CsKAs (10-12) surface [#194] by r2SCAN+rVV10 (remark: perhaps lowered by a distortion) → surface energy per unit area 0.33 J/m²
PbHfS<sub>3</sub> (010) surface [#63] by r2SCAN+rVV10 → surface energy per unit area 0.45 J/m²
Rb2TiTe5 [I4/mcm] by r2SCAN+rVV10 → crystallographic density D<sub>x</sub> 4.85 g/cc, energy above the convex hull of competing phases 63 meV atom⁻¹, energy of cohesion 3.19 eV per atom
Ti<sub>5</sub>CN<sub>4</sub> [#87], spin-orbit: if heavy by r2SCAN with the coupling to phonons → Sommerfeld constant from r2SCAN with any spin-orbit coupling correction included 14.57 mJ/(mol K²)